Simulation summary

ordered MgAs₀.₅P₁.₅ (space group C2, monoclinic) | DFT-HSE06 | average P-site bond length (4 nearest neighbors) 2.417 Å
GaAl₂N₂P (space group P2₁, monoclinic) | DFT-r2SCAN | average P-site bond length (4 nearest neighbors) 2.332 Å
In₅GaP₂Bi₄ (space group C2, monoclinic) | DFT-r2SCAN | average P-site bond length (4 nearest neighbors) 2.574 Å
CdPO₂Cl (space group P2₁/m, monoclinic) | DFT-r2SCAN | average P-site bond length (4 nearest neighbors) 1.823 Å